Simulation summary

RuCp2 adsorbed on bare Si0.5Ge0.5(100), with buckled dimers (p(2×2)), associative (non-dissociative) adsorption at 0.82 nm⁻² by r2SCAN+rVV10 (remark: partly dissociated, with a bond stretched by over 18%; one random arrangement of the alloy) -> closest bonding distance of adsorbate Ru to surface Si 2.50 Å, closest bonding distance of adsorbate C to surface Ge 2.02 Å, largest-magnitude change in Ru-C bond length on adsorption (signed) 0.962 Å, largest-magnitude change in C-C bond length on adsorption (signed) 0.151 Å